Calculated properties

formula & symmetry & functional & result \\
\hline
GaSn2TaO6 & R3, rhombohedral & DD-RSH-CAM with spin-orbit coupling & calculated excess of the least direct gap over the band gap by DD-RSH-CAM 0.44 eV \\
HgPt4Te3 & P6_3/mmc, hexagonal & DFT (r2SCAN) & formation energy -0.25 eV per atom \\
Sr2CaF6 & I4/mmm & r2SCAN+rVV10 & density 4.04 g/cm³; energy above competing phases 14 meV/atom; cohesive energy 5.54 eV/atom \\
Pd8CuAg5Hg2 & C2/m & DFT (r2SCAN) & formation energy -0.10 eV per atom \\